DFT results

[r2SCAN+U] potassium metatitanate (space group Cmcm): E_f = -2.7 eV per atom; vs experiment: formation enthalpy = -1610 kJ/mol
[PBEsol] Cr2Ta2C3 (space group R-3m), wavelength: 555, thickness: 200: minimum principal-axis plasma energy ħω_p,min = 1.87 eV, middle principal plasma frequency normalised by the highest = 1, reflectance (555 nm) = 60 %, quasi-static Q_LSPR (−ε_1/ε_2) at 555 nm = 0.00, L* colour parameter = 81.6, a* (redness/greenness) = -1
[r2SCAN] Al4Fe5Si (space group C2/m), wavelength: 633, thickness: 10: CIELAB yellow-blue coordinate b* = 7, C* (CIE L*C*h) = 7, planar-surface α_s = 47 %, T_vis (daylight, 10 nm thick film) = 32 %, width of the spectral range with hyperbolic behavior = 0.00 eV, reflectivity difference ΔR between polarisations at λ = 633 nm = 1 points
[r2SCAN] (001) RhNb5Ta6 surface (space group Immm): specific surface energy = 2.4 J/m2
[r2SCAN+rVV10] (110) SbTeSe3 surface (space group P21/m) (remark: perhaps lowered by a distortion): specific surface energy = 0.2 J/m2
[G0W0 from r2SCAN] monoclinic zinc molybdate: calculated smallest direct gap from G₀W₀, neglecting the electron–hole interaction = 3.61 eV
[r2SCAN, with a whole hole] TaCuO3F (space group P-1), element: O, hole: whole: energy of the first inflection in the oxygen K-edge XANES in the full core-hole (FCH) approximation = 531.1 eV, position of the first O K-edge XANES peak (full core hole) = 529.68 eV, X-ray absorption cross section at the first maximum of the oxygen K edge in the full-core-hole approximation = 0.183 Mb, O K-edge XAS energy at maximum intensity, E_max (FCH) = 531.6 eV
[r2SCAN, quasi-harmonic to first order] CaMn2As2 (space group P-3m1): mean linear thermal expansion coefficient at 300 K from r2SCAN = 12.8 10⁻⁶/K, average linear thermal expansion coefficient from 300 to 1000 K calculated with r2SCAN = 13.4 10⁻⁶/K, thermodynamic Gruneisen parameter γ_th at T = 300 K from the r2SCAN meta-GGA = 1.22, thermal pressure coefficient αK_T at 300 K calculated with r²SCAN = 2.21 MPa/K